r²SCAN run on Al substituting for Co at the coincidence interface of B20 CoSi(001) with Ti-terminated TiN(111), one solute atom per 1.15 nm², matched at 6:15 surface cells, rotated by 0°, TiN strained by 1.5% and -2.4% (remark: not checked against measurements; an idealized interface, with no sites tried inside the TiN; r2SCAN probably overstates its magnetism; the host has moments that may be an artifact; the interface was relaxed in a higher electronic state; the conductor would break within itself first) finished: free-surface segregation energy from a substitutional site in bulk CoSi (negative if bound) (solute on the CoSi fracture surface) = -1.34 eV